Simulation summary

Ti4CrMoN6 (#12) by MACE-MPA-0 (machine-learned potential) -> Voigt–Reuss–Hill shear modulus 116.2 GPa, Young's modulus (Voigt–Reuss–Hill average) 302.3 GPa, highest phonon frequency at q = 0 for the cell used in the calculation 544.7 cm⁻¹, isotropic Poisson ratio (VRH) 0.301, polycrystalline longitudinal sound velocity 8.091 km/s, polycrystalline shear wave velocity 4.318 km/s
CdPtF6 (#148), Bi dopant on a Pt site (Bi_Pt), 1 in 4 by GGA-PBE -> calculated widest band gap in the vicinity of the Fermi level 1.804 eV, calculated HOMO-LUMO gap 0.169 eV